With r2SCAN, we obtain for rhombohedral Al$_{7}$P$_{4}$As$_{3}$ in R3 an electron effective mass of 0.32 mₑ.